Simulation summary

## MgCdS2 in P213
r2SCAN meta-GGA results
formation energy: -1.12 eV per atom

## TiVO3 in R3c
r2SCAN meta-GGA results
formation energy: -2.98 eV per atom

## LiCu3HfS4 in P-43m
r2SCAN meta-GGA results
formation energy: -0.94 eV per atom

## TcBe2 intermetallic in P63/mmc
r2SCAN meta-GGA results
formation energy: -0.42 eV per atom

## SiCl2 in C2/m
r²SCAN+D4 results
formation energy: -1.09 eV per atom

## CsCl-type FeAl, spin polarisation off
r2SCAN meta-GGA results
formation energy: -0.07 eV per atom
observed: FeAl (B2, Pm-3m): formation enthalpy -50 kJ/mol, or -0.26 eV/atom

## sodium iron germanide (NaFeGe) in P4/nmm
r2SCAN meta-GGA results
formation energy: -0.03 eV per atom

## lithium beryllium hydride (Li2Be5H12) in P-4
r2SCAN meta-GGA results
formation energy: -0.15 eV per atom

## PdZn2 in Pnma
r2SCAN meta-GGA results
formation energy: -0.43 eV per atom

## rubidium gadolinium fluoride (RbGd2F7) in P-421m
GGA-PBE results
formation energy: -3.78 eV per atom

## CuNi2TeO6 in C2/m
r2SCAN meta-GGA results
formation energy: -1.00 eV per atom

## sodium lead oxide (Na6PbO5) in I4mm
HSE06 hybrid DFT results
formation energy: -1.26 eV per atom